Calculated properties

LuOBr (P4/nmm) by optB86b-vdW => calculated minimum vertical gap of the isolated monolayer minus its band gap 0.00 eV, single-layer E_vac − E_VBM (E_vac − EF for a metal) 7.28 eV, vacuum level difference across the freestanding monolayer 0.00 eV, calculated band gap increase from bulk to freestanding monolayer 0.24 eV, total magnetic moment per area of an isolated single layer 0 μB per nm²
Sr4CaMg2Pt (Fmmm, No. 69), no spin by DFT (r2SCAN) => density ρ 3.49 g/cc, cohesive energy per atom 2.55 eV per atom, density of states at the Fermi energy 0.744 per eV per atom
YCo2Ni3P3 (Cmcm, No. 63) by DFT (r2SCAN) => largest atom-resolved magnetic moment 0.70 μB, volume magnetization μ0M 0.15 T, modulus of the electron spin polarization P(EF) 9 %, energy of the lowest non-ferromagnetic order relative to the ferromagnetic state 5 meV per magnetic atom
ScAuSi (F-43m, No. 216) by DFT (r2SCAN) => compression modulus 117 GPa
CrPSe3 (R-3, No. 148) by r²SCAN+rVV10 => magnetic moment 0.58 Bohr magnetons per atom
HfSiO4 (I41/amd) by DFT (r2SCAN) => density ρ 6.97 g/cc, E_hull (compound itself excluded from the hull) -41 meV/atom; vs measured: density = 7 g/cm³ (hafnon, zircon type)
Ba2S3 (Immm, No. 71) by DFT-PBE => enthalpy of formation -1.57 eV per atom
LuHfNbO6 (Pc, No. 7) by DFT (r2SCAN) => mean atomic volume 11.7 Å3/atom